Computed values

crystal	symmetry	theory	E<sub>f</sub> [eV/atom]
DyMgPd intermetallic	P-62m, No. 189	DFT-r2SCAN	-0.70
lanthanum gadolinium oxide (La<sub>3</sub>GdO<sub>6</sub>)	Ia-3, No. 206	DFT-r2SCAN	-3.68